Simulation summary

Ba13W10O39 (space group R-3m) by r²SCAN => density 8.05 g/cm³, energy above competing phases 58 meV/atom, cohesive energy 6.30 eV/atom, states at Fermi level 0.16 per eV per atom
LuNi4In (space group F-43m) by r²SCAN => net magnetic moment 0.00 μB/atom
CdIn₂SiN₄(110) (space group Pmn2₁) by the study of adsorption in HSE06+D4 (starting from r2SCAN's structures) => adsorption energy of O by HSE06+D4 2.32 eV, adsorption energy of S by HSE06+D4 -0.72 eV, adsorption energy of O less that of S by HSE06+D4 3.04 eV
Co₃Ge₂ (space group Pnma) by GGA-PBEsol => volume 12.0 Å³/atom
Tm₃Al₅O₁₂(120) (space group Pm) by r²SCAN => surface energy 1.77 J/m2
Ni₈Co₃Mn₃O₁₆ (space group C2/m) by r2SCAN+U => bulk modulus 177 GPa
MgHf₂₃C₁₂N₁₂(001) (space group Pm) by r²SCAN => surface energy 1.70 J/m2
Ca7Ge2S6 (space group R-3m), neutral S vacancy, S-rich by r2SCAN+rVV10 => formation energy 5.37 eV
BaIn₂Te₄ (space group Cccm) by r2SCAN+rVV10 => bulk modulus 24 GPa
SrLa12Sn2TcO24 (space group R-3) by r²SCAN => bulk modulus 118 GPa
BaSr₃Ti₄O₁₂ (space group I4mm) by HSE => volume 12.1 Å³/atom
SnF₃ (space group C2/c), start: r²SCAN by G0W0@r2SCAN => least direct gap by G0W0 from r2SCAN 6.87 eV, excess of the least direct gap over the band gap by G0W0 from r2SCAN 0.00 eV